Calculations on CaInGaTe$_2$S$_2$ in P1 with r2SCAN meta-GGA yield a volume per atom of 30 Å3/atom.
Calculations on Ag$_3$Cu$_2$ in C2/m with PET-OMAD-S (machine-learned potential) yield a volume per atom of 15 Å3/atom.
Calculations on VPd in Pmma with DFT-LDA yield a volume per atom of 13 Å3/atom.
With rev-vdW-DF2, we obtain for Nb$_2$Pd in Fmmm (under biaxial strain of +0.5% in the (100) plane) a volume per atom of 17 Å3/atom.